DFT results

F2 Ga1 O6 Sc1 Se2 [#6] by HSE06 → calculated direct band gap 5.248 eV
Ca3 O6 Sc2 [#139] by MACE-MPA-0 (machine-learned potential) (remark: without LO-TO splitting) → highest phonon wavenumber at q = 0 (without LO–TO splitting) 710 1/cm